* In$_{5}$ZnRh$_{6}$ [Cmmm]: r²SCAN mean Rh Bader volume 17.7 Å^3, mean Zn Bader volume 11.7 Å^3, mean In Bader volume 14.6 Å^3
* MnWTi [Cmcm]: r²SCAN mean Ti Bader volume 9.6 Å^3, mean W Bader volume 19.0 Å^3, mean Mn Bader volume 13.5 Å^3
* Pt$_{4}$Sc [Imma]: r²SCAN mean Sc Bader volume 9.3 Å^3, mean Pt Bader volume 17.7 Å^3
* Au$_{3}$Sc [I4/mmm]: r²SCAN mean Sc Bader volume 10.3 Å^3, mean Au Bader volume 20.5 Å^3